DFT results

Compound, Symmetry, Functional, Result
Sc2CoAgGa4, Amm2, r²SCAN, second-order elastic constant C11 153 GPa; second-order elastic constant C12 104 GPa; second-order elastic constant C13 63.3 GPa; second-order elastic constant C22 168 GPa; second-order elastic constant C23 53.9 GPa; second-order elastic constant C33 183 GPa
Sn5Se4, P2_1/c, r2SCAN+rVV10, second-order elastic constant C44 16.2 GPa; second-order elastic constant C55 7.8 GPa; second-order elastic constant C66 17.3 GPa; second-order elastic constant C15 10.2 GPa; second-order elastic constant C25 2.1 GPa; second-order elastic constant C35 -4.1 GPa
RhSeF, C2/m, r2SCAN+rVV10, second-order elastic constant C11 52.2 GPa; second-order elastic constant C12 28.4 GPa; second-order elastic constant C13 48.5 GPa; second-order elastic constant C22 162 GPa; second-order elastic constant C23 52.8 GPa; second-order elastic constant C33 84.7 GPa
black dioptase (CuSiO3), R-3, r²SCAN, second-order elastic constant C11 148 GPa; second-order elastic constant C12 70.9 GPa; second-order elastic constant C13 59.4 GPa; second-order elastic constant C33 128 GPa; second-order elastic constant C44 38.8 GPa; second-order elastic constant C14 18.2 GPa
Ho5Sb3, P6_3/mcm, r2SCAN+rVV10, second-order elastic constant C11 146 GPa; second-order elastic constant C12 64.4 GPa; second-order elastic constant C13 35.0 GPa; second-order elastic constant C33 133 GPa; second-order elastic constant C44 41.0 GPa
Na(N2H4)2(BH4), Cc, r²SCAN, second-order elastic constant C46 -1.4 GPa
NiPt2O2(AsO4), C2/c, r2SCAN+U, second-order elastic constant C44 76.7 GPa; second-order elastic constant C55 88.7 GPa; second-order elastic constant C66 64.8 GPa; second-order elastic constant C15 76.0 GPa; second-order elastic constant C25 -27.7 GPa; second-order elastic constant C35 -17.3 GPa
C8H20Cu3N2O14P4, P-1, r2SCAN+rVV10, second-order elastic constant C44 26.3 GPa; second-order elastic constant C55 14.5 GPa; second-order elastic constant C66 15.2 GPa; second-order elastic constant C14 2.9 GPa; second-order elastic constant C15 -2.8 GPa; second-order elastic constant C16 -3.4 GPa